First-principles data

## NaF5 [I41/amd], at 5 GPa
GGA-PBEsol results
E_onset (α = 10 μm⁻¹): 1.100 eV
reflectance at 589 nm: 66.58 %
index of refraction n for 589 nm light: 1.178
imaginary refractive index (589 nm): 3.059
index of refraction n for 193 nm light: 0.762
imaginary refractive index (193 nm): 0.038

## orthorhombic germanium monosulfide, shear strain of +3.6% between the [010] and [001] directions
r2SCAN+rVV10 results
E_onset (α = 10 μm⁻¹): 2.137 eV
reflectance at 589 nm: 39.26 %
index of refraction n for 589 nm light: 4.318
index of refraction n for 193 nm light: 1.576
imaginary refractive index (193 nm): 2.767
measured: unstrained GeS (Pnma): refractive index = 3.267 (at 589 nm)

## InGaCl6 [C2]
evGW@r2SCAN results
E_onset (α = 10 μm⁻¹): 7.435 eV
reflectance at 589 nm: 7.308 %
index of refraction n for 589 nm light: 1.741
imaginary refractive index (589 nm): 0.000
index of refraction n for 193 nm light: 1.992
imaginary refractive index (193 nm): 0.000

## CsRbO8BrCl [No. 160]
MN12-SX results
E_onset (α = 10 μm⁻¹): 7.698 eV
reflectance at 589 nm: 4.762 %
index of refraction n for 589 nm light: 1.558
imaginary refractive index (589 nm): 0.000
index of refraction n for 193 nm light: 1.723
imaginary refractive index (193 nm): 0.002

## K4TaNb3N8 [No. 81]
HSE results
E_onset (α = 10 μm⁻¹): 3.438 eV
reflectance at 589 nm: 18.65 %
index of refraction n for 589 nm light: 2.520
imaginary refractive index (589 nm): 0.000
index of refraction n for 193 nm light: 2.097
imaginary refractive index (193 nm): 0.860

## Hg4Se3S [No. 9]
MVS results
E_onset (α = 10 μm⁻¹): 2.871 eV
index of refraction n for 589 nm light: 2.975
imaginary refractive index (589 nm): 0.060
index of refraction n for 193 nm light: 1.629
imaginary refractive index (193 nm): 1.918

## VInF3 [No. 221]
r²SCAN results
E_onset (α = 10 μm⁻¹): 3.540 eV
reflectance at 589 nm: 12.77 %
index of refraction n for 589 nm light: 2.110
imaginary refractive index (589 nm): 0.059
index of refraction n for 193 nm light: 1.540
imaginary refractive index (193 nm): 0.852

## Cs2AlGaC4O12 [No. 2], +2% [100] uniaxial strain
HSE results
E_onset (α = 10 μm⁻¹): 7.139 eV
reflectance at 589 nm: 5.526 %
index of refraction n for 589 nm light: 1.615
imaginary refractive index (589 nm): 0.000
index of refraction n for 193 nm light: 1.862
imaginary refractive index (193 nm): 0.018